Experimentally, ZrN (Fm-3m) has a density of 7290 kg/m³ (theoretical pore-free density) and a cohesive energy of 7.52 eV per atom (NaCl type). r²SCAN gives rock-salt zirconium mononitride a theoretical density of 7.25 g/cm³, a cohesive energy of 7.18 eV per atom and a total density of states (TDOS) at EF of 0.32 per eV per atom.